Computed values

Fe₂Pd₂Ni₅ (#12) by DFT (PBEsol) → computed band gap 0.00 eV
Pd5AgSe (P4/mmm) by DFT (PBEsol) → volume 15.7 Å³ per atom
C52H46O4 (P-1) by TM → hole mass (harmonic mean over directions) 2.662 m_e
FeSb₂O₆ (#136) by hybrid DFT (HSE06) → net magnetic moment 0.45 μB per atom
NiAg6 (I4/mmm) by AM05 (remark: doubtful: it includes the strain energy of another functional's geometry) → formation energy 0.08 eV per atom
Li₂PtH₆ (#225), -1% [110] uniaxial strain by DD-RSH-CAM → computed smallest direct gap 6.314 eV
Mo₂RuCo₅ (#38) by DFT-LDA → density of states within about 0.2 eV of the Fermi level 0.946 states/eV per atom
FeSeO (#14), under biaxial strain of +2.4% in the (100) plane by hybrid DFT (HSE06) → energy relative to the unstrained cell 13.48 meV/atom, mean in-plane stress, positive in tension 7.154 GPa
Zr₇AlN₂ (#225) by BEEF-vdW → density of states within about 0.2 eV of the Fermi level 0.893 states/eV per atom, shear modulus (Hill average) 59.50 GPa, Young's modulus (Hill average) 156.1 GPa, elastic constant C11 216.4 GPa, elastic constant C12 99.05 GPa, elastic constant C44 60.05 GPa
Ti₃RuCoCu (#139), under biaxial strain of -1.5% in the (001) plane by DFT (r2SCAN) → lattice constant a 4.235 Å, lattice constant c 18.64 Å, density 7.296 g/cm³, mean distance to the nearest neighbour 2.613 Å, shortest distance from Cu to its first shell of neighbours 2.647 Å, longest distance from Cu to its first shell of neighbours 3.119 Å
CaGa₂Se₂Te₂ (#66), under biaxial strain of +3.6% in the (001) plane by DFT (PBEsol) → volume 29.0 Å³ per atom
AlAsSe (#11) by MACE-MPA-0+D3(BJ) (machine-learned potential) → volume 25.6 Å³ per atom
BaPtIrGe₂ (#119) by DFT (PBEsol) → formation energy -0.64 eV per atom
ZrPd₂Cu (#139) by EAM (force field) (remark: doubtful: it relaxed to a cell whose proportions differ from the given one's by over 8%) → volume 16.1 Å³ per atom
In₃Ga₄AlAs₈ (#6), (010) in-plane biaxial strain of +2%, no out-of-plane cell relaxation by hybrid DFT (HSE06) → computed smallest direct gap 0.404 eV
hexagonal Gd2O3 (P-3m1), +1.5% biaxial strain in the (10-10) plane by SOGGA11 → largest spin moment on one atom 6.780 μB, energy relative to the unstrained cell 1.157 meV/atom, mean in-plane stress, positive in tension 1.169 GPa
C2Sb2O6S2 (C2/c), at 6 GPa by r2SCAN+D4+SOC → volume 14.5 Å³ per atom
C26H26S2 (P-1) by r2SCAN+D3(BJ) → lowest optical phonon at the zone centre (negative if imaginary) 51.54 cm⁻¹
Pd5Li2Sb (I4/mmm), on the lattice of Pd5Cu2Sb by DFT (PBEsol) → mean distance to the nearest neighbour 2.628 Å, mean distance from the Li site to its 12 nearest neighbours 2.671 Å
Cr₈Co (#139), -2.4% [100] uniaxial strain by SevenNet-l3i5 (machine-learned potential) → energy relative to the unstrained cell 2.884 meV/atom, uniaxial stress, positive in tension -3.424 GPa
V₅Ge (#189) by DFT (PBEsol) → formation energy -0.01 eV per atom
Mo₄AlGeC₂ (#187), under biaxial strain of -1.2% in the (101̄0) plane by DFT (r2SCAN) → volume 13.1 Å³ per atom
ordered GeSe₀.₂₅Te₀.₇₅ (#8), (001) in-plane biaxial strain of -3.6%, no out-of-plane cell relaxation by SG4 → energy relative to the unstrained cell 25.82 meV/atom, mean in-plane stress, positive in tension -4.975 GPa
Na₂CdBr₄ (#65), -0.75% [001] uniaxial strain by hybrid DFT (HSE06) → mean electron effective mass 0.37 electron masses